DFT results

crystal, space group, theory, result
Co1 Rh1 Sn1 Zn1, F-43m, r²SCAN, volume-normalised absorption cross-section of a small spherical particle in water over 400–700 nm 22 μm²/μm³; volume-normalised absorption cross-section of a small spherical particle in water over 700–1350 nm 5.4 μm²/μm³
Ag2 Ba1 F8 Sn1, P2/m, r²SCAN, ∂E_g/∂p -18.9 meV/GPa; theoretical volumetric deformation potential of the energy gap 0.66 eV; theoretical volume deformation potential of the minimum direct band gap 0.66 eV; K 34.9 GPa
Fe1 Ga2 Ge1 O6, C2/c, r2SCAN+U, per-atom electron population of the occupied Fe(3d) states 6.2; band center ε_3d − E_VBM of occupied Fe states -3.34 eV; per-atom electron population of the occupied Ga(4s) states 0.5; band center ε_4s − E_VBM of occupied Ga states -7.92 eV; per-atom electron population of the occupied Ga(4p) states 0.8; band center ε_4p − E_VBM of occupied Ga states -5.76 eV
TaAl, Cmmm, r²SCAN, avg. Bader charge (Ta) -0.30 e; avg. Bader charge (Al) 0.30 e